Calculated properties

Formula & Space group & Case & Method & Remark & CBM depth below vacuum [eV] \\
\hline
CsO$_{2}$Cl (100) surface & Cmcm, No. 63 & 6.5 Å film & HSE & - & 1.34 \\
Te$_{2}$Se & P6$_{3}$mc, No. 186 & freestanding sheet, 1 layer & rVV10 & doubtful & 5.18 \\
W2Se3Te & - & sheet & HSE03 & doubtful & 5.09 \\
LuBiO$_{4}$ (001) surface & P2/c, No. 13 & 8.1 Å film & HISS & - & 5.96 \\